Calculated properties

Compound	Case	Functional	Remark	Areal density of contacts between titanium in the film and strontium in the electrode [per nm²]	Shortest contact distance between film Ti and electrode Sr atoms [Å]	Average contact length d_avg from titanium in the film to strontium in the electrode [Å]	Areal density of contacts between barium in the film and strontium in the electrode [per nm²]	Shortest contact distance between film Ba and electrode Sr atoms [Å]	Average contact length d_avg from barium in the film to strontium in the electrode [Å]
a shorted capacitor of tetragonal (P4mm) BaTiO3 (001) on SrO-ended SrRuO3(001) and under Pd(001)	17 cation planes thick, ending in TiO2, cubic perovskite SrRuO3 and fcc Pd strained to fit the film, abrupt single-domain model, polarized away from the top interface, at the interface that the polarization points toward	r2SCAN+rVV10	not checked against measurements	25.4	3.40	3.40	6.4	3.99	3.99